Computed values

At the HSE06 level, Pb5Cu2Se6 (#99) shows a formation energy from the elements of -0.48 eV/atom.
According to Boltzmann equation in r²SCAN, GdZnPO (#166) (remark: without scattering by spins) has a lattice thermal conductivity along the least conductive direction at room temperature (BTE, r2SCAN) of 5.02 W/(m K) and a r2SCAN BTE lattice thermal conductivity at room temperature, averaged over x, y and z of 8.25 W/(m K).
According to r²SCAN, LiBiO3 (lithium bismuthate) (#161) has a formation energy from the elements of -1.33 eV/atom.
According to r²SCAN, Cs3K3Pd2PtC6 (#8) has a shear modulus μ of 14 GPa and an elastic modulus of 37 GPa.
According to PBEsol, BaRh2Ge2 (#139) has a net magnetization of 0.00 μ_B/atom.
According to r²SCAN+D4, (BF3)(SeOF2)(CF4)2 (#1) has a calculated energy gap of 5.46 eV.
According to r²SCAN, Co3Ge (#221) has a maximum on-site magnetic moment of 1.68 Bohr magnetons, an unsigned degree of spin polarisation at E_F of 48 % and an energy gain of the FM state over the most stable alternative spin configuration of 11 meV per magnetic atom.
At the r²SCAN level, BaI2 (barium iodide) (#225) shows a formation energy from the elements of -2.08 eV/atom. In the lab, BaI2 (Pnma) shows a formation enthalpy of -602 kJ/mol (298 K).
At the HSE06 level, Ga2GeSe (#115) shows a net magnetization of 0.00 μ_B/atom.
At the r²SCAN level, Lu2W3O12 (lutetium tungstate) (#167) shows a net magnetization of 0.00 μ_B/atom.
At the a fit to the RPA's screening (on r²SCAN's bands) level, chalcopyrite MgGeSb2 shows an inverse range of the dielectric screening of 1.10 Å⁻¹.
According to a learned potential, harmonic, on a structure that the potential relaxed and DFT didn't, Ta7B4C4 (#71) has a wavenumber of the lowest-lying q = 0 optical phonon computed with an ML potential (negative for an unstable mode) of 70 1/cm, a MLIP highest zone-center phonon frequency without the non-analytical correction of 746 1/cm, a lowest phonon frequency at cell-doubling wavevectors from a machine-learning potential (negative if imaginary) of 37 1/cm, an imaginary soft-mode frequency from an ML potential (most negative value, 0 if none) of 0 1/cm, a maximum phonon frequency (machine-learning potential) of 748 1/cm and a first moment of the normalised phonon DOS from a machine-learned potential of 403 1/cm.
At the r²SCAN level, the (201) surface of Zr6Ti2Re (#12) shows a specific surface energy of 1.83 J m-2.
According to r²SCAN, SiAs3 (#166) has a formation energy from the elements of -0.05 eV/atom.
According to HSE06+D3, Ag2MgSiS4 (#82) has a formation energy from the elements of -0.77 eV/atom.
According to HSE06, Dy2MgTiO6 (R3m) (remark: 4f levels left out) has a calculated energy gap of 1.06 eV.
At the r²SCAN level, ScTi4N5 (#87) shows a compression modulus of 278 GPa.
According to r²SCAN+rVV10, CdIn3AsSe4 (#20) has a frequency of the softest optical mode at the Brillouin-zone center of 35 1/cm, a top of the phonon spectrum at Γ with the LO–TO correction applied of 248 1/cm and a maximum eigenvalue of the total (electronic + ionic) static dielectric tensor of 11.4.
According to r²SCAN+rVV10, TeSe2 (#166) has a mean atomic volume of 28.0 Å3/atom.
According to r²SCAN+rVV10, RbTiO(NO3)3 (#4) has a formation energy from the elements of -1.16 eV/atom.
According to DD-RSH-CAM with spin-orbit coupling, SrTa2Si4O14 (#8) has a calculated energy by which the lowest direct gap exceeds the band gap with the DD-RSH-CAM functional of 0.03 eV.
At the r²SCAN level, AlBO3 (Cmcm) shows a calculated energy gap of 5.43 eV.
At the r²SCAN level, ThRu2Os2As10P2 (#12) (temperature: 300) shows a κ_L,c(300 K) from DFT (r2SCAN) + phonon BTE of 5.19 W/(m K).
At the r²SCAN level, sulvanite Cu3NbTe4 (P-43m) shows a density of 6.22 g/cm³, an energy above the convex hull of competing phases of -101 meV/atom and an E_coh per atom of 3.76 eV/atom.